Relaxed structures from a DFT study of an ordered monolayer of the thiol C6H5F9S (R-SH → RS* + ½ H2, R = 1H,1H,2H,2H-perfluorohexyl) on bare NiAl(110)

They can include metastable forms, forms that only their symmetry keeps from distorting, and reference structures, such as a clean host or a free molecule. Many lattices were held, and may come from another functional. Learned potentials proposed many of the starting structures, and made any amorphous part.

A slab (20 Al, 12 C, 18 F, 8 H, 20 Ni and 2 S atoms), relaxed in rev-vdW-DF2 with the first 20 atoms held:
80
Lattice="-8.5724 8.0821 0 -2.8575 -4.0411 0 0 0 36" pbc="T T F"
Ni -2.857 -2.02 1
Al -4.286 0 1
Al -1.429 0 1
Ni -8.572 2.021 1
Ni -5.715 2.021 1
Ni -2.858 2.021 1
Al -10.001 4.041 1
Al -7.144 4.041 1
Al -4.286 4.041 1
Ni -8.572 6.062 1
Al -4.286 -2.021 3.021
Al -1.429 -2.021 3.021
Ni -5.715 0 3.021
Ni -2.857 0 3.021
Ni 0 0 3.021
Al -7.144 2.021 3.021
Al -4.286 2.021 3.021
Ni -8.572 4.041 3.021
Ni -5.715 4.041 3.021
Al -7.144 6.062 3.021
Ni -2.868 -1.974 5.042
Ni -8.572 6.101 5.04
Al -4.284 0.046 5.075
Al -1.45 0.03 5.071
Al -7.141 0.053 5.092
Ni -8.577 2.067 5.066
Ni -5.699 2.067 5.055
Ni -2.862 2.078 5.061
Al -9.993 4.097 5.064
Al -7.14 4.079 5.068
Ni -2.855 -3.993 6.994
Al -4.265 -2.048 7.097
Ni -2.881 0.067 7.14
Al -7.139 2.008 7.073
Al -4.28 2.157 7.098
Ni -8.573 4.105 7.116
Ni -5.765 4.119 7.149
Al -7.164 6.177 7.086
Al -1.445 -1.958 7.16
Ni -5.654 0.073 7.154
S -4.248 0.144 8.936
S -7.196 4.236 8.916
H -7.207 6.669 9.485
H -4.137 2.549 9.613
C -7.308 5.724 10.049
C -4.149 1.578 10.139
H -9.486 5.689 10.09
H -3.182 1.444 10.648
H -6.279 1.604 10.554
H -6.449 5.632 10.728
C -8.634 5.673 10.795
F -0.187 -0.034 10.998
C -5.328 1.482 11.099
H -8.712 4.752 11.394
H -5.344 0.5 11.599
F -5.269 3.818 11.586
F -2.55 -1.152 11.716
C -8.761 6.866 11.722
C -5.253 2.556 12.169
F -7.594 2.683 12.458
C -1.486 -1.246 12.583
F -7.677 6.921 12.573
F -4.068 2.47 12.867
F -1.647 1.076 13.04
C -6.438 2.488 13.182
F -10.113 5.624 13.217
C -1.64 -0.139 13.668
F -6.462 1.228 13.712
F -4.049 -0.275 13.781
F -6.477 4.769 13.849
C -6.433 3.503 14.365
C -2.933 -0.225 14.545
F -0.586 -0.19 14.531
F -8.811 3.533 14.758
F -5.285 3.344 15.084
F -2.902 -1.316 15.338
F -2.998 0.877 15.325
C -7.621 3.387 15.378
F -7.598 2.199 16.019
F -7.489 4.375 16.293

A slab (20 Al, 12 C, 18 F, 8 H, 20 Ni and 2 S atoms), relaxed in rev-vdW-DF2 with the first 20 atoms held:
80
Lattice="-8.5724 8.0821 0 -2.8575 -4.0411 0 0 0 36" pbc="T T F"
Ni -2.857 -2.02 1
Al -4.286 0 1
Al -1.429 0 1
Ni -8.572 2.021 1
Ni -5.715 2.021 1
Ni -2.858 2.021 1
Al -10.001 4.041 1
Al -7.144 4.041 1
Al -4.286 4.041 1
Ni -8.572 6.062 1
Al -4.286 -2.021 3.021
Al -1.429 -2.021 3.021
Ni -5.715 0 3.021
Ni -2.857 0 3.021
Ni 0 0 3.021
Al -7.144 2.021 3.021
Al -4.286 2.021 3.021
Ni -8.572 4.041 3.021
Ni -5.715 4.041 3.021
Al -7.144 6.062 3.021
Al -1.387 0.026 5.035
Al -7.135 4.033 5.044
Al -10.008 4.08 5.018
Ni -8.539 6.077 5.045
Ni -2.826 -1.958 5.068
Al -4.286 0.012 5.102
Ni -8.632 2.025 5.067
Ni -5.727 2 5.078
Ni -2.85 2.034 5.115
Al -4.337 4.041 5.055
Ni -8.609 4.047 6.912
Ni -11.354 4.087 7.007
Al -4.189 -2.001 7.142
Ni -5.945 -0.033 7.063
Ni -2.614 0.047 7.051
Al -7.211 2.004 7.062
Al -4.345 2 7.124
Ni -5.828 3.972 7.152
Al -9.92 6.079 7.187
Al -7.164 6.125 7.286
S -4.278 0.021 8.55
S -6.266 4.946 9.169
H -8.581 4.191 9.38
C -7.771 4.395 10.101
H -4.816 2.257 10.325
C -4.193 0.163 10.398
H -8.326 6.452 10.525
H -3.123 0.291 10.623
H -7.523 3.458 10.62
H -4.535 -0.798 10.81
H -6.113 1.12 10.789
C -5.036 1.336 10.895
F -10.5 5.14 11.039
C -8.141 5.512 11.073
H -7.315 5.701 11.778
C -9.39 5.191 11.871
F -5.289 3.887 12.344
F -1.206 -0.613 12.355
C -4.71 1.595 12.357
F -3.379 1.96 12.469
F -9.287 3.953 12.474
F -6.883 2.415 12.82
C -5.56 2.717 13.018
C -9.663 6.25 12.983
F -3.458 -1.925 13.1
F -4.888 0.447 13.093
F -8.565 6.274 13.799
C -2.344 -2.024 13.884
C -5.339 2.953 14.549
F -10.878 4.819 14.454
F -5.996 5.271 14.547
F -2.423 0.275 14.629
F -4.028 3.258 14.763
C -2.497 -1.002 15.063
F -7.517 3.79 15.125
F -5.647 1.81 15.227
C -6.202 4.095 15.181
F -3.707 -1.196 15.637
F -1.54 -1.202 15.995
F -5.844 4.237 16.476

A slab (20 Al, 12 C, 18 F, 8 H, 20 Ni and 2 S atoms), relaxed in rev-vdW-DF2 with the first 20 atoms held:
80
Lattice="-8.5724 8.0821 0 -2.8575 -4.0411 0 0 0 36" pbc="T T F"
Ni -2.857 -2.02 1
Al -4.286 0 1
Al -1.429 0 1
Ni -8.572 2.021 1
Ni -5.715 2.021 1
Ni -2.858 2.021 1
Al -10.001 4.041 1
Al -7.144 4.041 1
Al -4.286 4.041 1
Ni -8.572 6.062 1
Al -4.286 -2.021 3.021
Al -1.429 -2.021 3.021
Ni -5.715 0 3.021
Ni -2.857 0 3.021
Ni 0 0 3.021
Al -7.144 2.021 3.021
Al -4.286 2.021 3.021
Ni -8.572 4.041 3.021
Ni -5.715 4.041 3.021
Al -7.144 6.062 3.021
Al -4.277 -0.06 5.03
Ni -8.579 1.974 5.044
Ni -5.709 1.965 5.043
Ni -2.832 -2.073 5.071
Al -1.425 -0.039 5.079
Ni -2.901 1.963 5.086
Al -9.989 3.993 5.057
Al -7.13 4.005 5.08
Al -4.321 3.99 5.062
Ni -8.57 6.035 5.058
Ni -5.704 -0.041 6.929
Ni -8.561 3.978 7.012
Al -4.305 -2.044 7.061
Ni -2.922 -0.063 7.087
Al -7.154 1.993 7.074
Ni -11.327 3.987 7.075
Al -9.958 5.972 7.144
Al -4.301 1.909 7.225
Ni -5.714 4.008 7.151
Al -7.119 5.99 7.186
S -1.483 -0.252 8.794
S -4.697 3.324 9.066
H -6.047 1.411 9.788
H -1.996 -2.398 9.919
H -7.805 3.093 10.036
H -4.05 -0.98 10.206
C -1.899 -1.353 10.256
C -5.75 2.365 10.251
C -6.967 3.147 10.752
H -1.043 -1.259 10.94
C -3.188 -0.827 10.881
H -6.721 4.209 10.907
H -3.096 0.253 11.075
H -5.065 2.147 11.084
F -9.737 2.811 11.878
F -3.718 -2.871 11.992
F -7.603 1.205 11.986
C -7.39 2.575 12.092
C -3.468 -1.521 12.201
F -2.972 2.73 12.326
F -8.596 4.558 12.631
C -8.69 3.192 12.69
F -4.601 0.439 12.917
F -2.366 -1.443 13.02
C -4.683 -0.926 12.98
F -6.376 2.75 13.005
F -8.528 7.191 13.996
C -9.013 2.778 14.167
F -6.275 5.46 14.215
C -4.788 -1.327 14.487
F -1.84 1.354 14.584
F -4.316 2.511 14.727
C -10.313 3.391 14.78
F -10.176 4.724 14.943
F -7.989 3.163 14.982
F -6.291 0.446 15.102
C -6.098 -0.886 15.22
F -3.75 -0.76 15.165
F -7.668 6.867 15.989
F -3.119 2.847 16.532

A slab (12 Al, 6 C, 9 F, 4 H, 12 Ni and 1 S atoms), relaxed in rev-vdW-DF2 with the first 12 atoms held:
44
Lattice="-5.7149 4.0411 0 -2.8575 -4.0411 0 0 0 36" pbc="T T F"
Ni -2.857 -2.02 1
Al -7.144 0 1
Al -4.286 0 1
Al -1.429 0 1
Ni -5.715 2.021 1
Ni -2.857 2.021 1
Al -4.286 -2.021 3.021
Al -1.429 -2.021 3.021
Ni -5.715 0 3.021
Ni -2.857 0 3.021
Ni 0 0 3.021
Al -4.286 2.021 3.021
Ni -2.862 -1.974 5.041
Ni -5.708 2.059 5.043
Ni -5.717 -1.967 5.071
Al -4.282 0.043 5.07
Al -1.447 0.032 5.068
Al -7.13 0.056 5.064
Ni -2.846 -3.994 6.989
Al -4.261 -2.04 7.09
Ni -5.711 0.062 7.115
Ni -2.876 0.066 7.124
Al -4.3 2.127 7.094
Al -1.441 -1.956 7.155
S -4.3 0.215 8.897
H -4.132 2.624 9.552
H -6.512 1.743 10.002
C -4.343 1.677 10.079
H -3.523 1.483 10.784
C -5.705 1.71 10.757
F -2.887 -3.992 10.877
F -2.489 -1.066 11.407
H -5.863 0.811 11.372
C -5.853 2.937 11.637
C -1.511 -1.061 12.373
F -4.597 -2.74 12.582
F -4.845 2.986 12.583
F -1.621 -2.206 13.117
F -4.191 0.092 13.173
C -1.784 0.146 13.319
C -3.164 0.138 14.058
F -0.822 0.192 14.283
F -3.27 1.278 14.776
F -3.266 -0.913 14.896

A slab (12 Al, 6 C, 9 F, 4 H, 12 Ni and 1 S atoms), relaxed in rev-vdW-DF2 with the first 12 atoms held:
44
Lattice="-5.7149 4.0411 0 -2.8575 -4.0411 0 0 0 36" pbc="T T F"
Ni -2.857 -2.02 1
Al -7.144 0 1
Al -4.286 0 1
Al -1.429 0 1
Ni -5.715 2.021 1
Ni -2.857 2.021 1
Al -4.286 -2.021 3.021
Al -1.429 -2.021 3.021
Ni -5.715 0 3.021
Ni -2.857 0 3.021
Ni 0 0 3.021
Al -4.286 2.021 3.021
Al -7.129 -0.027 5.02
Ni -5.737 2.011 5.049
Ni -2.827 -2.036 5.089
Al -4.272 -0.015 5.08
Al -1.449 -0.012 5.053
Ni -2.875 1.986 5.062
Ni -8.534 0.005 6.906
Ni -5.738 -0.019 6.978
Al -4.305 -1.991 7.085
Ni -2.817 0.051 7.139
Al -4.305 2.016 7.184
Al -7.111 1.961 7.255
S -2.287 -0.93 9.116
H -2.935 -3.945 9.363
C -0.819 -0.312 10.069
H -5.714 1.722 10.162
H -1.175 0.498 10.723
F -6.571 -0.733 10.778
C -5.976 2.544 10.851
F -3.899 0.689 11.515
H -6.726 2.153 11.555
C -4.724 2.893 11.632
C -4.191 1.667 12.436
F -4.744 -1.786 12.543
F -7.813 -0.106 12.509
F -5.208 1.226 13.242
F -2.189 -0.434 13.28
C -2.934 1.863 13.332
C -2.455 0.596 14.119
F -6.044 -1.214 14.261
F -1.319 0.913 14.78
F -3.382 0.198 15.014

A slab (12 Al, 6 C, 9 F, 4 H, 12 Ni and 1 S atoms), relaxed in rev-vdW-DF2 with the first 12 atoms held:
44
Lattice="-5.7149 4.0411 0 -2.8575 -4.0411 0 0 0 36" pbc="T T F"
Ni -2.857 -2.02 1
Al -7.144 0 1
Al -4.286 0 1
Al -1.429 0 1
Ni -5.715 2.021 1
Ni -2.857 2.021 1
Al -4.286 -2.021 3.021
Al -1.429 -2.021 3.021
Ni -5.715 0 3.021
Ni -2.857 0 3.021
Ni 0 0 3.021
Al -4.286 2.021 3.021
Ni -2.844 -2.039 5.014
Al -1.417 -0.023 5.01
Al -7.142 -0.036 5.068
Al -4.301 -0.034 5.067
Ni -5.729 1.977 5.076
Ni -2.86 1.989 5.113
Ni -2.798 -0.004 6.928
Ni -0.044 -0.041 6.959
Ni -5.736 -0.082 7.067
Al -4.19 -2.043 7.2
Al -7.165 1.989 7.196
Al -4.369 1.951 7.194
S -5.766 -1.427 9.02
H -5.62 0.858 9.846
H -8.085 0.071 10.001
C -5.931 -0.09 10.306
C -7.362 -0.036 10.831
F -1.722 -1.708 11.012
H -5.219 -0.36 11.096
H -4.754 3.088 11.388
F -4.172 -2.884 11.541
C -7.533 1.162 11.748
C -3.185 -2.866 12.496
F -3.425 -0.504 12.729
F -6.527 1.203 12.695
F -0.407 0.026 13.237
F -5.874 -1.718 13.3
C -3.465 -1.667 13.454
C -4.848 -1.686 14.188
F -2.506 -1.625 14.42
F -4.956 -0.555 14.921
F -2.093 1.293 15.01

A slab (28 Al, 12 C, 18 F, 8 H, 28 Ni and 2 S atoms), relaxed in rev-vdW-DF2 with the first 28 atoms held:
96
Lattice="8.5724 8.0821 0 -5.7149 4.0411 0 0 0 36" pbc="T T F"
Ni -2.857 2.021 1
Ni 0 2.021 1
Al -4.286 4.041 1
Al -1.429 4.041 1
Al 1.429 4.041 1
Al 4.286 4.041 1
Ni -2.857 6.062 1
Ni 0 6.062 1
Ni 2.857 6.062 1
Ni 5.715 6.062 1
Al 1.429 8.082 1
Al 4.286 8.082 1
Al 7.144 8.082 1
Ni 2.857 10.103 1
Ni 0 0 3.021
Al -1.429 2.021 3.021
Al 1.429 2.021 3.021
Ni -2.857 4.041 3.021
Ni 0 4.041 3.021
Ni 2.858 4.041 3.021
Al -1.429 6.062 3.021
Al 1.429 6.062 3.021
Al 4.286 6.062 3.021
Ni 0 8.082 3.021
Ni 2.857 8.082 3.021
Ni 5.715 8.082 3.021
Al 1.429 10.103 3.021
Al 4.286 10.103 3.021
Al -1.408 4.035 5.049
Al 1.44 4.024 5.035
Ni 2.856 6.048 5.031
Al 4.277 8.073 5.012
Al 7.123 8.09 5.039
Ni 0.012 1.994 5.066
Al -4.285 4.034 5.102
Ni -2.852 6.037 5.069
Ni 0.027 6.068 5.058
Ni 5.709 6.055 5.067
Al -1.414 8.068 5.077
Al 1.423 8.087 5.055
Ni 2.829 10.109 5.11
Ni 5.693 10.112 5.054
Ni 0.037 4.017 6.996
Ni 2.858 4.007 7.001
Ni 2.913 8.043 6.951
Ni 5.649 8.091 6.979
Ni 8.408 8.112 7.043
Ni -2.682 4.074 7.061
Al 4.258 6.029 7.148
Ni 0.052 8.012 7.072
Al 4.281 10.061 7.118
Al -1.438 2.021 7.166
Al 1.439 2.052 7.153
Al 1.46 5.977 7.162
Al -1.38 6.065 7.16
Al 1.343 10.185 7.212
S -4.314 3.854 8.611
S 1.248 8.58 8.922
H -1.072 6.974 9.793
H 3.809 9.339 9.994
H 4.994 5.434 10.054
C -4.501 3.379 10.404
C 0.045 8.743 10.353
H 5.487 9.809 10.368
F -1.03 4.616 10.512
F 1.407 6.142 10.568
C 4.432 9.997 10.624
H 3.019 11.672 10.647
C -0.628 7.418 10.701
F 1.394 3.543 11.038
H -3.847 4.059 10.968
H 0.63 9.145 11.192
C 0.299 6.412 11.355
H -1.454 7.605 11.409
F 3.806 7.327 11.548
F -0.874 2.064 11.561
C -0.38 5.036 11.648
F 5.899 7.938 11.979
C 0.588 3.888 12.091
C 4.201 9.6 12.07
C 4.588 8.115 12.355
F 2.865 9.757 12.396
C -0.102 2.569 12.559
F -1.324 5.222 12.626
F 0.776 6.91 12.551
F 0.859 1.658 12.849
F 4.919 10.409 12.926
F 1.368 4.324 13.121
F 4.029 5.295 13.311
F -0.86 2.756 13.653
F 6.103 5.873 13.758
C 4.442 7.614 13.827
C 4.808 6.111 14.062
F 3.151 7.783 14.232
F 5.265 8.35 14.63
F 4.607 5.815 15.363

A slab (28 Al, 12 C, 18 F, 8 H, 28 Ni and 2 S atoms), relaxed in rev-vdW-DF2 with the first 28 atoms held:
96
Lattice="-8.5724 4.0411 0 -2.8575 -8.0821 0 0 0 36" pbc="T T F"
Ni -5.715 -6.061 1
Ni -2.857 -6.061 1
Al -10.001 -4.041 1
Al -7.144 -4.041 1
Al -4.286 -4.041 1
Al -1.429 -4.041 1
Ni -8.572 -2.02 1
Ni -5.715 -2.02 1
Ni -2.857 -2.02 1
Al -7.144 0 1
Al -4.286 0 1
Al -1.429 0 1
Ni -8.572 2.021 1
Ni -5.715 2.021 1
Al -4.286 -6.061 3.021
Ni -8.572 -4.041 3.021
Ni -5.715 -4.041 3.021
Ni -2.857 -4.041 3.021
Al -10.001 -2.021 3.021
Al -7.144 -2.021 3.021
Al -4.286 -2.02 3.021
Al -1.429 -2.02 3.021
Ni -8.572 0 3.021
Ni -5.715 0 3.021
Ni -2.857 0 3.021
Ni 0 0 3.021
Al -7.144 2.021 3.021
Al -4.286 2.021 3.021
Ni -2.854 -6.034 5.017
Al -9.998 -4.004 5.035
Al -7.147 -3.999 5.035
Al -4.284 -4.023 5.026
Ni -2.863 -1.995 5.008
Al -1.431 0.031 5.027
Ni -5.736 -6.035 5.09
Ni -8.573 -1.974 5.089
Ni -5.708 -1.973 5.061
Al -9.986 0.021 5.073
Al -7.15 0.029 5.117
Al -4.281 0.035 5.081
Ni -8.549 2.047 5.067
Ni -5.727 2.039 5.109
Ni -2.871 -8.046 6.948
Ni -8.594 -3.995 6.973
Ni -5.695 -4.014 6.963
Ni -2.87 -4.013 6.974
Ni -2.744 0.029 7.014
Al -4.262 -2.054 7.144
Al -1.453 -1.998 7.075
Ni -8.616 -0.025 7.131
Ni -5.681 -0.045 7.058
Al -4.243 -6.006 7.173
Al -7.147 -5.935 7.2
Al -10.036 -2.015 7.208
Al -7.138 -2.046 7.186
Al -7.17 2.118 7.271
S -4.343 0.472 8.857
S -7.882 0.745 9.112
H -1.243 -1.815 9.579
C -9.23 1.48 10.149
F -4.969 -5.225 10.193
F -10.242 -4.361 10.24
H -5.623 2.049 10.219
F -6.952 -4.236 10.391
H -1.33 -3.399 10.381
C -4.937 1.233 10.473
F -0.847 0.255 10.922
H -5.51 0.424 10.949
C -6.053 -5.054 11.039
F -5.321 -2.233 11.016
C -8.3 3.556 11.263
C -3.83 1.696 11.413
C -8.687 2.102 11.443
F -2.166 -5.729 11.545
H -3.025 0.954 11.505
F -3.464 -3.3 11.585
F -8.717 -2.583 11.641
H -7.82 1.537 11.818
C -4.722 -2.967 11.998
H -0.89 -1.967 12.228
C -5.531 -4.275 12.281
C -9.899 -2.452 12.304
H -4.281 1.813 12.414
C -10.528 -3.869 12.526
F -4.73 -5.12 13.006
F -9.532 -4.697 12.992
F -3.604 -1.107 12.975
F -6.607 -3.939 13.068
C -4.567 -2.03 13.242
F -8.893 -0.538 13.287
F -2.92 -7.823 13.498
F -5.716 -1.37 13.504
C -9.6 -1.653 13.615
F -2.16 -5.304 14.232
F -4.195 -2.726 14.337
F -8.862 -2.393 14.471

A slab (28 Al, 12 C, 18 F, 8 H, 28 Ni and 2 S atoms), relaxed in rev-vdW-DF2 with the first 28 atoms held:
96
Lattice="8.5724 8.0821 0 -5.7149 4.0411 0 0 0 36" pbc="T T F"
Ni -2.857 2.021 1
Ni 0 2.021 1
Al -4.286 4.041 1
Al -1.429 4.041 1
Al 1.429 4.041 1
Al 4.286 4.041 1
Ni -2.857 6.062 1
Ni 0 6.062 1
Ni 2.857 6.062 1
Ni 5.715 6.062 1
Al 1.429 8.082 1
Al 4.286 8.082 1
Al 7.144 8.082 1
Ni 2.857 10.103 1
Ni 0 0 3.021
Al -1.429 2.021 3.021
Al 1.429 2.021 3.021
Ni -2.857 4.041 3.021
Ni 0 4.041 3.021
Ni 2.858 4.041 3.021
Al -1.429 6.062 3.021
Al 1.429 6.062 3.021
Al 4.286 6.062 3.021
Ni 0 8.082 3.021
Ni 2.857 8.082 3.021
Ni 5.715 8.082 3.021
Al 1.429 10.103 3.021
Al 4.286 10.103 3.021
Al 1.448 3.996 5.016
Ni 0.016 6.029 5.036
Al 7.142 8.051 5.038
Ni 2.842 10.069 5.019
Ni -0.021 2.005 5.074
Al -4.28 4.012 5.072
Al -1.46 4.007 5.08
Ni -2.868 6.015 5.059
Ni 2.857 6.027 5.055
Ni 5.724 6.011 5.051
Al -1.404 8.045 5.076
Al 1.433 8.046 5.101
Al 4.272 8.046 5.059
Ni 5.721 10.062 5.069
Ni 0.059 4.02 6.921
Ni 2.853 3.988 6.977
Ni 5.711 8.048 6.965
Ni 2.849 12.09 6.981
Ni -2.908 4.035 7.132
Al -1.435 6.041 7.11
Al 1.448 5.955 7.13
Ni 2.913 8.034 7.087
Ni 0 8.064 7.142
Al 1.436 10.139 7.147
Al 4.249 10.061 7.104
Al -1.413 1.933 7.224
Al 1.421 1.998 7.202
Al 4.316 6.007 7.16
S 1.373 7.597 8.902
S -1.971 3.302 9.056
H 4.808 9.77 9.58
H 2.518 4.919 9.698
H 0.084 5.698 9.745
H 7.088 8.709 9.899
C -2.963 2.181 10.157
C 0.901 6.294 10.18
C 2.072 5.401 10.587
C 6.574 9.227 10.728
F -2.329 6.954 10.79
F 4.846 7.585 10.835
H -3.424 2.807 10.933
F 0.518 3.63 10.894
F 1.86 10.663 10.936
H 0.511 6.87 11.029
H 2.862 5.969 11.105
F -4.236 5.218 11.305
H -1.227 1.624 11.353
C 1.57 4.301 11.504
C 5.875 8.178 11.559
F -0.183 9.136 11.591
C 2.611 3.203 11.888
C 6.835 7.036 12.019
F -1.706 4.656 12.335
C 1.971 1.863 12.387
F 2.372 8.413 12.465
C 0.431 9.812 12.615
F 1.086 4.83 12.683
F 5.303 8.734 12.684
F 3.429 3.693 12.867
F 7.699 7.557 12.946
C -2.772 4.932 13.124
F 0.942 2.136 13.241
C 1.388 8.795 13.316
F -3.427 3.772 13.376
F 5.201 6.143 13.524
F 0.676 7.697 13.664
F -2.343 5.444 14.292
F 1.942 9.319 14.425
